Calculated properties

According to r²SCAN, monoclinic Cu$_{2}$VBr$_{5}$ in Cm, #8 has a net magnetic moment μ of 0.2 μB per atom. At the r²SCAN level, rhombohedral LiMnSc$_{3}$HfTe$_{8}$ in R3m, #160 (remark: the magnetic order is undecided) shows a net magnetic moment μ of 0.4 μB per atom. According to r²SCAN+rVV10, orthorhombic RbMgWN$_{3}$ in Cmcm, #63 has a net magnetic moment μ of 0.0 μB per atom. According to r²SCAN+rVV10, Cs3AgSn4 in P-4m2 has a net magnetic moment μ of 0.0 μB per atom. At the HSE06 level, In2Ta4O11 in R-3c shows a net magnetic moment μ of 0.0 μB per atom. At the r²SCAN+U level, orthorhombic ZnMo$_{2}$O$_{4}$ in Pmma, #51 shows a net magnetic moment μ of 0.0 μB per atom. At the r²SCAN+rVV10 level, orthorhombic LiP$_{3}$ in Cmcm, #63 shows a net magnetic moment μ of 0.0 μB per atom. According to r²SCAN+rVV10, half-Heusler YPdSb in F$\bar{4}$3m, #216 has a net magnetic moment μ of 0.0 μB per atom. According to PBEsol, Ni3Al2Si in P-3m1 has a net magnetic moment μ of 0.0 μB per atom. According to r²SCAN, monoclinic MgTi$_{4}$C$_{3}$N$_{2}$ in C2/m, #12 has a net magnetic moment μ of 0.0 μB per atom. According to r²SCAN, MgPt2Si in P63/mmc has a net magnetic moment μ of 0.0 μB per atom. According to r²SCAN, Nb3Cu2Tl2 in P4/mmm has a net magnetic moment μ of 0.0 μB per atom. At the r²SCAN+rVV10 level, trigonal RbHf$_{12}$B$_{16}$Bi$_{7}$ in P3m1, #156 (remark: the magnetic order is undecided) shows a net magnetic moment μ of 0.0 μB per atom. According to r²SCAN, orthorhombic Zr$_{5}$CN$_{4}$ in Cmcm, #63 has a net magnetic moment μ of 0.0 μB per atom. At the r²SCAN+rVV10 level, tetragonal Mg$_{4}$AlSbTe$_{4}$ in I$\bar{4}$, #82 shows a net magnetic moment μ of 0.0 μB per atom. According to r²SCAN+rVV10, tetragonal Hf$_{6}$Ga$_{3}$Ge$_{7}$Te$_{2}$ in I$\bar{4}$m2, #119 has a net magnetic moment μ of 0.0 μB per atom. According to r²SCAN+rVV10, tetragonal MnSn$_{2}$ in I4/mcm, #140 has a net magnetic moment μ of 0.0 μB per atom. At the r²SCANh level, tetragonal Zn$_{2}$SnSiP$_{4}$ in I$\bar{4}$, #82 shows a net magnetic moment μ of 0.0 μB per atom. At the r²SCAN+rVV10 level, tetragonal La$_{2}$CdSe$_{4}$ in I$\bar{4}$2d, #122 shows a net magnetic moment μ of 0.0 μB per atom. At the r²SCAN level, monoclinic NaSi$_{10}$As$_{4}$ in C2/m, #12 shows a net magnetic moment μ of 0.0 μB per atom. According to r²SCAN, rhombohedral Rb$_{3}$Y$_{6}$Ni$_{4}$Bi$_{5}$Se$_{2}$ in R3m, #160 has a net magnetic moment μ of 0.0 μB per atom. According to r²SCAN, rhombohedral Hf$_{9}$Ta$_{7}$N$_{24}$ in R$\bar{3}$, #148 has a net magnetic moment μ of 0.0 μB per atom. According to HSE06, Na3CuAl4O8 in P1 has a net magnetic moment μ of 0.0 μB per atom. According to r²SCAN+rVV10, orthorhombic Na$_{2}$ZnH$_{2}$Te in Pmmn, #59 has a net magnetic moment μ of 0.0 μB per atom. According to r²SCAN, monoclinic Pr$_{2}$Co$_{2}$Al in C2/c, #15 (remark: 4f moments left out) has a net magnetic moment μ of 0.0 μB per atom. At the r²SCAN level, orthorhombic BaMg$_{5}$Ge$_{3}$ in Cmcm, #63 shows a net magnetic moment μ of 0.0 μB per atom. At the r²SCAN level, Ni3CoTe8 in R-3m shows a net magnetic moment μ of 0.0 μB per atom. According to r²SCAN+rVV10, monoclinic Al$_{4}$(P$_{2}$S$_{6}$)$_{3}$ in C2, #5 has a net magnetic moment μ of 0.0 μB per atom. At the r²SCAN+rVV10 level, tetragonal SnS in I$\bar{4}$, #82 shows a net magnetic moment μ of 0.0 μB per atom. At the r²SCAN+rVV10 level, monoclinic Zn$_{7}$GeF$_{16}$ in Pm, #6 shows a net magnetic moment μ of 0.0 μB per atom. At the r²SCAN+rVV10 level, tetragonal SrTh$_{13}$RuS$_{13}$ in P4/mmm, #123 shows a net magnetic moment μ of 0.0 μB per atom. According to r²SCAN, monoclinic Ga$_{8}$SbAs$_{7}$ in C2, #5 has a net magnetic moment μ of 0.0 μB per atom.